Calculated properties

Within LAK with a full core hole on r2SCAN geometries, an O atom (neighbours In at 2.06 Å (which has 5 O), In at 2.06 Å (5 O), In at 2.10 Å (5 O); 3.3 Å from the defect) at an O vacancy (charge 0; the missing O was bonded to 2 In and 1 Ga; nearest metals Ga at 1.6 Å, In at 1.7 Å, In at 2.5 Å, In at 3.5 Å and In at 3.5 Å) in a-InGaZnO4 model prepared by cooling at 270 K/ps (broadening of 1 eV, energy axis shifted so the ZnO peak matches experiment) (remark: such values missed their lab check; a learned potential made the glass) is found to have an onset of the O K-edge absorption (where the cross-section reaches 0.25 Mb) of 531.20 eV, a centroid of the O K-edge absorption (over 528 to 548 eV) of 538.64 eV, a peak energy of the O K-edge absorption (1st of 3 peaks) of 532.4 eV, a peak energy of the O K-edge absorption (2nd of 3 peaks) of 536.4 eV and a peak energy of the O K-edge absorption (3rd of 3 peaks) of 544.5 eV.